Computed values

## (101) face of α-cristobalite (SiO₂) bearing 4.9 single silanols (≡Si–OH) per square nanometre, reaction O-H* + SnMe4 → O-SnMe3* + CH4 (first ligand exchange), simulation cell of area 1.63 nm²
rev-vdW-DF2//r2SCAN+rVV10 results
remark: r2SCAN+rVV10 missed its lab check on barriers
activation barrier (from the adsorbed state): 1.05 eV
transition-state energy (relative to the separated reactants): 0.62 eV
reverse barrier (from the adsorbed products): 1.98 eV
overall barrier (largest rise from any state to a later one, desorption included): 1.05 eV

## germanium (100) surface in the 2×1 reconstruction with one hydrogen atom at each end of every dimer, etch step (*Ge)GeF3 + HF(g) + NH3(g) → *GeH + GeF4(g) + NH3(g) (HF breaking the last Ge-Ge back bond, with NH3 as the proton's relay; once the site has reacted with 2 HF), in-plane cell area of 1.28 nm²
RPBE//r2SCAN+rVV10 results
remark: r2SCAN+rVV10 missed its lab check on barriers; a higher saddle may lie on the way; the saddle covers only part of the step
activation barrier (from an intermediate): 1.05 eV
transition-state energy (relative to the separated reactants): 0.73 eV
overall barrier (largest rise from any state to a later one, desorption included): 1.05 eV

## non-crystalline GeSe, reaction Ge-Ge + H2O → Ge-OH + H-Ge of one molecule with one Ge-Ge bond, for the bond that gave the lowest TS in the search
r2SCAN on r2SCAN+rVV10 geometries results
remark: barely checked against measurements; a learned potential made the glass; probably about 0.2 eV too low, to judge by coupled cluster on molecules
activation barrier (from the molecule's lowest state beside the bond): 0.49 eV

## 2×1-reconstructed 3C-SiC(001) surface, otherwise fully H-terminated, reaction SiCl2(g) + CH3* → CH2(SiHCl2)* (insertion in a surface bond) at a surface Si atom, co-adsorbed H on an adjacent Si, slab supercell with 1.52 nm² surface area per side
rev-vdW-DF2//r2SCAN+rVV10 results
remark: not checked against measurements
activation barrier (from the adsorbed state): 1.88 eV
transition-state energy (relative to the separated reactants): 1.50 eV
reverse barrier: 3.08 eV
overall barrier (largest rise from any state to a later one): 1.88 eV

## otherwise H-covered InN(0001), reaction InCH3(g) + NH2* → NH(InH(CH3))* (insertion in a surface bond) at a surface In atom, H on three top atoms in four, a neighbouring In bears H, 1.30 nm² cell
r2SCAN+rVV10 results
remark: not checked against measurements; a higher saddle may lie on the way; the path was followed in a higher electronic state; the surface rearranged as it relaxed
activation barrier (from the adsorbed state): 2.29 eV
transition-state energy (relative to the separated reactants): -0.35 eV
reverse barrier: 0.72 eV

## Si(110):H (1 H per top Si), etch step (*Si)(*SiH)2SiI + HI(g) → (*SiH)2SiI2 + *SiH (HI breaking the Si-Si back bond), in-plane cell area of 1.25 nm²
RPBE//r2SCAN+rVV10 results
remark: r2SCAN+rVV10 missed its lab check on barriers
activation barrier (from the adsorbed state): 2.60 eV
transition-state energy (relative to the separated reactants): 2.68 eV
reverse barrier: 2.55 eV
overall barrier (largest rise from any state to a later one): 2.68 eV

## β-Si3N4(0001) with 6.0 NH2 and 6.0 NH per nm², reaction Ga-N-H* + BCl3 → Ga-N-BCl2* + HCl (next cycle's ligand exchange; following N-H* + GaMe3 → N-GaMe2* + CH4 and then N-GaMe2* + NH3 → N-GaMe(NH2)* + CH4 and then N-GaMe(NH2)* + NH3 → N-Ga(NH2)2* + CH4; the grafted Ga is bonded to one N and one NH2 of the surface), 1.50 nm² cell
rev-vdW-DF2//r2SCAN+rVV10 results
remark: r2SCAN+rVV10 missed its lab check on barriers
activation barrier (from the adsorbed state): 0.87 eV
transition-state energy (relative to the separated reactants): -1.23 eV
reverse barrier (from the adsorbed products): 0.03 eV
overall barrier (largest rise from any state to a later one, desorption included): 1.43 eV

## six-coordinate site of α-AlF₃(011̄2), ligand transfer F* + AlCl(CH3)2 → CH3* + AlFCl(CH3), which hands CH3 to a top Al atom (originally bonded to 6 F; already with 2 CH3 in place of as many F), cell area 1.92 nm²
r2SCAN+rVV10 results
remark: this method missed its lab check on barriers; a higher saddle may lie on the way; a lower path may exist; other bonds change too; the barrier may be largely the molecule's release from another site
activation barrier (from the adsorbed state): 1.11 eV
transition-state energy (relative to the separated reactants): -1.00 eV
reverse barrier (from an intermediate): 0.76 eV
overall barrier (largest rise from any state to a later one, desorption included): 2.82 eV